Calculated properties

* non-crystalline Ga-Zn oxide of metal composition Ga:Zn = 1:2, Zn atom (with a share of the trapped electrons; neighbours O at 1.91, 2.05 and 2.31 Å; nearest metal Zn at 2.34 Å; 4.9 Å from the defect) at interstitial H (charge -1; as a hydroxyl; nearest metals Zn at 2.4 Å, Zn at 2.4 Å, Zn at 2.4 Å, Zn at 2.7 Å and Ga at 2.9 Å): r2SCAN (remark: such values missed their lab check; a learned potential made the glass; it may ionize in a larger cell; metals trap two of the electrons, and in HSE06 such forms are almost never as stable as charge +1; includes a lasting rearrangement of the glass; the sign means little, as η is near 1) ⁶⁷Zn quadrupole coupling constant (C_Q) -29.2 MHz, electric-field-gradient (EFG) asymmetry η 0.96
* amorphous Ga-Zn oxide (Ga:Zn = 2:1), Zn atom (with a share of the trapped electrons; neighbours O at 1.98, 2.06 and 2.22 Å; nearest metal Ga at 2.49 Å; 3.62 Å from the defect) at an O vacancy holding one H (charge -1; as H on metal; the missing O was bonded to 2 Ga and 1 Zn; nearest metals Ga at 1.7 Å, Zn at 2.0 Å, Ga at 2.5 Å, Zn at 3.0 Å and Ga at 3.1 Å): HSE06 on r2SCAN geometries (remark: such values missed their lab check; a learned potential made the glass; metals trap two of the electrons) ⁶⁷Zn quadrupole coupling constant (C_Q) 22.7 MHz, electric-field-gradient (EFG) asymmetry η 0.88
* amorphous In-Ga-Zn oxide (In:Ga:Zn = 1:1:4), Zn atom (bonded to 4 O; to 5 O without the defect; 2.42 Å from the defect) at an O vacancy holding two H (charge +2; as one H on metal and a hydroxyl; the missing O was bonded to 1 In, 1 Ga and 2 Zn; nearest metals Ga at 1.9 Å, Zn at 2.0 Å, In at 2.6 Å, Ga at 3.3 Å and Zn at 3.5 Å): r2SCAN (remark: such values missed their lab check; a learned potential made the glass; the structure isn't a minimum in HSE06) ⁶⁷Zn quadrupole coupling constant (C_Q) -17.1 MHz, electric-field-gradient (EFG) asymmetry η 0.77
* non-crystalline Ga-Zn oxide of metal composition Ga:Zn = 1:5, Zn atom (bonded to 4 O at 1.99 to 2.05 Å), melt-quench model no. 7, without defects: r2SCAN (remark: such values missed their lab check; a learned potential made the glass) ⁶⁷Zn quadrupole coupling constant (C_Q) 29.7 MHz, electric-field-gradient (EFG) asymmetry η 0.49
* non-crystalline In-Zn oxide of metal composition In:Zn = 1:5, Zn atom (bonded to 4 O; to 5 O without the defect; 2.95 Å from the defect) at an O vacancy holding one H (charge -1; as H on metal; the missing O was bonded to 2 In and 1 Zn; nearest metals In at 1.7 Å, Zn at 1.8 Å, In at 2.6 Å, Zn at 2.8 Å and In at 3.0 Å): LAK on r2SCAN geometries (remark: such values missed their lab check; a learned potential made the glass; it may ionize in a larger cell; metals trap two of the electrons, and in HSE06 such forms are almost never as stable as charge +1) ⁶⁷Zn quadrupole coupling constant (C_Q) 18.4 MHz
* non-crystalline In-Zn oxide of metal composition In:Zn = 1:3, Zn atom (bonded to 5 O; to 4 O without the defect; 2.28 Å from the defect) at an O vacancy (charge +2; the missing O was bonded to 3 In and 1 Zn; nearest metals In at 2.0 Å, Zn at 2.3 Å, In at 2.4 Å, In at 2.7 Å and In at 3.5 Å): LAK on r2SCAN geometries (remark: such values missed their lab check; a learned potential made the glass; includes a lasting rearrangement of the glass) ⁶⁷Zn quadrupole coupling constant (C_Q) 10.8 MHz
* amorphous InGaZnO4 of low density (5.24 g/cm³), Zn atom (bonded to 4 O; 2.96 Å from the defect) at an O vacancy holding one H (charge -1; as H on metal; the missing O was bonded to 1 In, 1 Ga and 1 Zn; nearest metals Ga at 1.5 Å, Zn at 1.7 Å, In at 2.3 Å, Zn at 3.0 Å and Zn at 3.3 Å): HSE06 on r2SCAN geometries (remark: such values missed their lab check; a learned potential made the glass; it may ionize in a larger cell; metals trap two of the electrons, and in HSE06 such forms are almost never as stable as charge +1) ⁶⁷Zn quadrupole coupling constant (C_Q) -16.5 MHz
* amorphous 3:2:1 indium-gallium-zinc oxide, Zn atom (bonded to 4 O at 1.88 to 2.03 Å), melt-quench model no. 5, without defects: r2SCAN (remark: such values missed their lab check; a learned potential made the glass) ⁶⁷Zn quadrupole coupling constant (C_Q) -22.6 MHz, electric-field-gradient (EFG) asymmetry η 0.28